Computed values

| Crystal | Symmetry | Method | Formation energy per atom [eV per atom] | experiment |
|---|---|---|---|---|
| ordered Hg0.25Cd0.75 | P63/mmc | r²SCAN+rVV10 | 0.0 | Cd3Hg (phase not stated): formation enthalpy = -6.52 kJ/mol |
| Hg2InLiTe4 | I-42m | r²SCAN+rVV10 | -0.5 | - |
| Ni19O20Os | P-1 | r²SCAN+U | -1.1 | - |
| Ca2Fe2LaNaO9Te | P21 | r²SCAN | -2.3 | - |
| KLaMgO6Te | I-4 | HSEsol | -2.3 | - |
| CaH10Rb2Si2Zn2 | P-1 | r²SCAN | -0.2 | - |
| C4IrN4Y | I4/m | r²SCAN+rVV10 | -0.3 | - |
| rhombohedral dibismuth tritelluride | R-3m | r²SCAN+D4 | -0.3 | formation enthalpy = -77.4 kJ/mol (298 K) |
| ordered Cs0.125K0.875 | Fm-3m | r²SCAN | 0.0 | - |
| Co2MnTa | Fm-3m | r²SCAN | -0.3 | - |
| WO3 (tungstic oxide) | P212121 | r²SCAN+U | -2.2 | WO3 (P21/c): formation enthalpy = -200.84 kcal/mol (298 K, yellow form) |
| ScHf8TiN12 | P-1 | r²SCAN | -1.9 | - |
| BBaNO2PtSr2 | P4/nmm | r²SCAN+rVV10 | -2.0 | - |
| AlFe2Os2SbTi2 | P-4m2 | r²SCAN | -0.4 | - |
| Be4O5Sr | C2 | r²SCAN | -3.0 | - |
| Al5GaP6 | P31m | r²SCAN+rVV10 | -0.7 | - |
| AlLaO5Sr2 | C2 | r²SCAN0 | -3.3 | - |
| rock-salt LaO | Fm-3m | r²SCAN | -3.1 | - |
| ordered Sn0.75Ge1.25S3 | P21 | r²SCAN | -0.4 | - |
| MoN6Zr3 | Ia-3 | r²SCAN | -1.3 | - |
| Cs2CuLiTe2 | P-4m2 | HSE06+D3 | -1.0 | - |
| Cs2PdTe2 | Pmmn | r²SCAN+rVV10 | -1.0 | - |
| HfLi2Nb6O11 | P-3m1 | r²SCAN0 | -2.7 | - |
| ordered InSb0.5As0.5 | I-42d | r²SCAN+rVV10 | -0.3 | - |